Crystal; Case; Method; Remark; Isotropic hyperfine constant A_iso of ¹¹⁵In [MHz]; Smallest-magnitude eigenvalue of the In-115 hyperfine matrix [MHz]; A_mid(¹¹⁵In) (hyperfine principal value of intermediate magnitude) [MHz]; Principal value of A(¹¹⁵In) with the largest magnitude [MHz]
low-density non-crystalline InGaZnO4 (mass density 4.75 g/cm³); "In atom (neighbours O at 2.02, 2.09, 2.10 and 2.16 Å; nearest metal In at 3.23 Å; 2.33 Å from the defect) at an O vacancy (charge +1; the missing O was bonded to 3 In and 1 Ga; nearest metals In at 2.0 Å, In at 2.3 Å, In at 2.5 Å, Ga at 2.7 Å and Zn at 3.5 Å)"; HSE06 on r2SCAN geometries; "not checked against measurements; a learned potential made the glass; this method's Ga and In couplings were 30 to 70% too small in two measured radicals; the isotropic part lacks core polarization; this form is never the stable one in HSE06"; 542; 518; 521; 587